Relaxed structures from a DFT study of these cases:
- an N dangling bond (backed by two Si) with added H near the interface of Si3N4 on Si(001)
- an N dangling bond (backed by two Si) near the interface of Si3N4 on Si(001)

They can include metastable forms and reference structures, such as a clean host or a free molecule. Learned potentials proposed many of the starting structures, and made any amorphous part.

A periodic cell (H18N72Si163), relaxed in r2SCAN:
253
Lattice="11.5491 0 0 0 11.5491 0 0.5542 0.4135 28.1478" pbc="T T T"
N 6.869 3.542 0.023
Si 6.579 8.963 0.036
N 11.411 5.049 0.079
N 6.568 10.651 0.118
H 0.112 6.013 0.266
N 4.047 3.966 0.441
N 4.167 0.244 0.565
Si 9.725 0.468 0.798
Si 9.933 4.569 0.968
Si 9.739 8.477 0.96
Si 2.491 3.483 1.13
Si 5.645 3.813 1.204
Si 2.558 11.538 1.229
Si 2.828 7.73 1.331
Si 5.654 11.425 1.407
Si 5.228 7.84 1.544
Si 9.975 2.375 2.221
Si 2.132 5.668 2.35
Si 9.78 6.391 2.378
Si 5.894 5.81 2.515
Si 9.644 10.206 2.483
Si 5.996 1.927 2.575
Si 2.172 9.647 2.57
Si 2.275 1.822 2.695
Si 5.724 9.684 2.928
Si 8.04 2.156 3.732
Si 0.188 6.043 3.714
Si 0.208 2.142 3.794
Si 7.885 6.037 3.783
Si 0.108 9.874 3.773
Si 3.973 5.763 3.894
Si 7.834 9.838 3.955
Si 4.149 1.925 4.056
Si 3.845 9.727 4.22
Si 0.183 4.092 5.13
Si 7.937 4.062 5.14
Si 0.169 0.211 5.204
Si 7.897 0.256 5.234
Si 0.17 7.913 5.154
Si 4.048 3.915 5.311
Si 3.95 7.691 5.323
Si 7.857 7.874 5.253
Si 4.004 0.112 5.496
Si 9.811 0.155 6.616
Si 2.066 4.008 6.582
Si 6.018 4.008 6.577
Si 9.834 4.026 6.554
Si 2.024 7.826 6.626
Si 5.929 7.817 6.609
Si 9.812 7.837 6.572
Si 2.015 0.181 6.702
Si 6.01 0.163 6.692
Si 2.039 2.125 8.009
Si 5.969 2.117 7.997
Si 9.816 2.106 7.962
Si 2.055 5.91 7.976
Si 5.963 5.909 7.973
Si 9.815 5.925 7.965
Si 2.067 9.743 7.992
Si 5.965 9.731 7.987
Si 9.805 9.743 7.976
Si 4.003 2.112 9.325
Si 7.891 2.105 9.345
Si 4.005 5.925 9.308
Si 7.878 5.916 9.332
Si 4.016 9.738 9.329
Si 11.702 2.091 9.398
Si 11.719 5.897 9.367
Si 7.873 9.704 9.358
Si 11.72 9.708 9.377
Si 4.011 11.687 10.633
Si 7.865 11.684 10.638
Si 3.987 4.034 10.701
Si 7.859 4.029 10.733
Si 4.009 7.81 10.728
Si 11.751 11.656 10.695
Si 11.708 4.017 10.769
Si 7.855 7.784 10.762
Si 11.733 7.785 10.78
Si 9.79 11.642 11.972
Si 5.924 11.701 11.981
Si 2.103 4.007 12.123
Si 5.895 4.039 12.071
Si 9.775 4.042 12.104
Si 5.904 7.781 12.14
Si 9.786 7.755 12.117
Si 2.148 11.64 12.063
Si 2.125 7.778 12.17
Si 9.796 2.027 13.273
Si 5.864 2.075 13.336
Si 9.79 9.736 13.35
Si 2.153 2.029 13.394
Si 5.954 9.798 13.36
Si 2.168 9.733 13.497
Si 2.11 5.862 13.617
Si 5.844 5.861 13.597
Si 9.761 5.894 13.602
Si 7.844 1.997 14.533
Si 11.714 1.993 14.603
Si 7.872 9.725 14.692
Si 11.685 9.761 14.714
Si 4.03 2.071 14.839
Si 4.157 9.784 14.866
Si 7.776 5.837 14.951
Si 11.717 5.885 14.984
Si 3.971 5.793 15.146
Si 7.841 11.705 15.933
Si 11.623 11.704 16.032
Si 7.856 3.727 16.069
Si 11.698 3.765 16.102
Si 7.717 7.88 16.161
Si 11.696 7.951 16.206
Si 4.04 11.732 16.23
Si 4.02 7.907 16.317
Si 3.976 3.717 16.583
H 9.588 9.809 17.118
Si 9.665 0.677 17.297
Si 9.776 3.145 17.285
Si 9.67 8.322 17.316
Si 2.089 8.627 17.383
Si 1.968 11.76 17.419
Si 6.077 11.679 17.465
Si 6.172 3.216 17.631
Si 1.787 3.293 17.739
N 4.868 7.688 17.91
Si 6.381 8.493 18.027
N 2.024 10.21 18.265
N 6.287 10.203 18.386
N 1.598 1.627 18.485
N 6.312 1.573 18.46
N 2.361 7.343 18.523
N 9.788 4.014 18.86
N 6.643 4.364 18.904
N 1.312 4.523 18.937
H 7 10.342 19.121
Si 3.943 6.908 19.165
H 11.276 7.154 19.204
H 7.057 7.919 19.223
N 3.976 5.165 19.347
N 11.08 9.901 19.443
Si 9.892 11.176 19.424
Si 9.771 8.731 19.624
Si 8.209 4.109 19.657
Si 11.309 4.247 19.748
Si 1.119 7.328 19.684
Si 1.188 10.158 19.805
Si 0.759 1.375 20.053
Si 5.348 4.376 20.113
N 10.648 0.88 20.247
Si 6.423 1.739 20.209
Si 2.452 4.934 20.235
N 8.721 10.113 20.167
H 10.032 1.661 20.447
N 7.831 2.659 20.605
N 1.521 8.751 20.606
N 5.114 2.772 20.673
N 0.488 2.933 20.652
H 4.029 10.319 20.843
N 1.573 11.547 20.806
N 1.735 6.346 20.884
N 4.163 7.279 20.972
N 9.28 7.79 21.012
N 8.39 5.081 21.078
H 6.077 8.636 21.161
N 10.944 5.084 21.253
N 5.993 0.61 21.49
H 6.518 5.884 21.484
Si 2.605 7.784 21.478
N 5.78 5.197 21.573
Si 8.336 9.235 21.632
Si 9.592 6.174 21.68
N 3.124 4.407 21.761
N 6.609 9.246 21.781
N 3.993 10.436 21.857
Si 11.251 3.513 22.037
Si 8.308 3.619 21.982
Si 4.89 1.85 22.13
Si 4.29 5.772 22.127
Si 2.657 11.508 22.21
N 3.175 1.615 22.328
Si 5.7 10.622 22.288
N 9.788 2.8 22.373
H 11.608 8.783 22.444
Si 2.518 3.151 22.8
H 11.037 11.583 22.794
N 11.334 8.005 23.034
N 2.473 8.098 23.083
N 0.837 3.081 23.2
N 8.977 9.56 23.247
N 9.318 6.435 23.418
N 7.998 3.836 23.696
N 5.451 2.07 23.795
N 4.245 5.982 23.849
Si 9.848 8.106 23.825
N 2.119 10.868 23.789
N 10.908 11.546 23.805
N 8.236 0.968 23.856
Si 9.114 2.441 23.895
Si 1.145 7.459 23.891
N 6.054 10.871 23.997
N 1.382 5.817 24.06
H 4.473 7.956 24.222
Si 9.245 11.106 24.18
N 3.101 3.564 24.339
Si 2.701 9.276 24.291
Si 6.598 0.921 24.436
H 0.62 5.313 24.506
Si 8.407 5.35 24.471
Si 2.85 5.237 24.708
N 4.333 8.855 24.672
Si 12.002 2.775 24.822
Si 0.82 11.564 24.762
N 7.061 6.332 24.866
Si 4.477 2.829 25.046
Si 5.508 5.678 24.977
N 10.294 2.539 25.056
N 1.437 8.459 25.293
Si 5.58 9.805 25.278
N 1.31 1.514 25.517
N 10.127 8.417 25.548
N 5.248 4.178 25.758
N 11.96 4.118 25.882
N 8.832 10.86 25.857
N 9.122 4.902 26.005
N 11.919 10.732 26.136
N 6.592 1.037 26.184
Si 10.323 3.748 26.238
Si 11.696 9.053 26.244
N 3.941 1.766 26.3
N 7.004 8.865 26.273
Si 8.846 9.245 26.349
Si 6.781 7.101 26.424
N 2.828 5.365 26.455
N 5.199 6.555 26.533
N 4.762 10.608 26.511
Si 2.32 1.744 26.926
Si 8.015 0.409 27.029
Si 5.048 0.664 26.99
Si 4.456 5.096 27.043
H 4.057 10.062 26.989
Si 1.432 4.606 27.138
H 10.287 3.272 27.619
Si 8.588 5.098 27.673
N 7.791 6.597 27.677
Si 12.016 11.092 27.815
N 9.046 1.346 27.904
N 2.069 3.211 27.92
H 3.002 8.316 28.046
N 11.626 9.26 28.015
N 2.051 11.91 27.983
H 7.771 2.99 28.124
H 8.386 7.324 28.065
N 8.862 9.012 28.058
